Calculated properties

crystal; symmetry; system; theory; result
SnIn3Cu2Ni2; Pmm2, orthorhombic; -; PET-OMat-S (machine-learned potential); heat of formation 0.0 eV/atom
tetragonal potassium hydrogen fluoride; -; uniaxial [100] strain of -0.75%; MACE-MPA-0 (machine-learned potential); "energy relative to the unstrained structure 0.109 meV per atom; tension-positive uniaxial stress -0.321 GPa"